Calculated properties

At the HISS level, iridium in an interstitial position in monoclinic HfO2 (overall spin moment 1 μB when the defect charge is +4, 0 μB when it is +3) (remark: an unsure charge correction; such values missed their lab check) shows a relaxation energy (charge +4, from the geometry of charge +3) of 0.92 eV, a Huang Rhys factor (charge +4, from the geometry of charge +3) of 19, an effective phonon energy (charge +4, along the +4/+3 configuration coordinate) of 40 meV, a relaxation energy (charge +3, from the geometry of charge +4) of 0.94 eV, a Huang Rhys factor (charge +3, from the geometry of charge +4) of 20 and an effective phonon energy (charge +3, along the +4/+3 configuration coordinate) of 39 meV.

According to r2SCAN meta-GGA, a gold substitutional neighboring an antimony substitutional in diamond cubic Si (overall spin moment 1 μB when the defect charge is +1, 2 μB when it is 0) (remark: the spin is unsure; such values missed their lab check) has a relaxation energy (charge +1, from the geometry of charge 0) of 0.05 eV, a Huang Rhys factor (charge +1, from the geometry of charge 0) of 3.4, an effective phonon energy (charge +1, along the +1/0 configuration coordinate) of 15 meV, a relaxation energy (charge 0, from the geometry of charge +1) of 0.08 eV, a Huang Rhys factor (charge 0, from the geometry of charge +1) of 4.9 and an effective phonon energy (charge 0, along the +1/0 configuration coordinate) of 17 meV.